formula; system; method; result
bare RuAl(110) surface; Ti atom (bonded to 4 F, and to Ru of the surface) of intact adsorbed TiF4, 1.00 nm⁻² coverage; r2SCAN+rVV10; "shortest bond length Ti-F 1.77 Å; longest bond length Ti-F 2.02 Å; bond length Ti-Ru (to the surface) 2.36 Å; height above the adsorbate-free surface's top heavy atom 2.1 Å"
pristine Rh(111); Ti atom (bonded to 4 F, and to Rh of the surface) of intact adsorbed TiF4, 1.01 nm⁻² coverage; r2SCAN+rVV10; "shortest bond length Ti-F 1.76 Å; longest bond length Ti-F 1.92 Å; bond length Ti-Rh (to the surface) 2.40 Å; height above the adsorbate-free surface's top heavy atom 2.2 Å"